Computed values

a Ga dangling bond (backed by three N) with added OH near the interface of SiO2 on the polar faces of GaN, 0.6 Å into the GaN from interface 1, the Ga face, (0001), of GaN against SiO2 | HISS (remark: one site in one model; a metastable level in HSE06; a lower structure may be missing; the passivant also bonds to other atoms; the same calculation in HSE06 missed its lab check) | transition level above valence band of GaN (+1/0) 0.49 eV
V_N–2H complex near the Al₂O₃/GaN(0001) interface, 1.5 Å into the GaN from interface 1, the Ga face, (0001), of GaN against Al2O3 | HISS (remark: one site in one model; one charge is only metastable; an unsure charge correction; the same calculation in HSE06 missed its lab check) | transition level above valence band of GaN (-1/-3) 4.39 eV | transition level above valence band of GaN (-2/-3) 4.34 eV
an N dangling bond (backed by two Si) near the interface of Si3N4 on the polar faces of GaN, 4.6 Å into the amorphous Si3N4 from interface 2, the N face, (000-1), of GaN against Si3N4 | HSE06 (remark: one site in one model; this method missed its lab check) | transition level above valence band of GaN (0/-1) 1.33 eV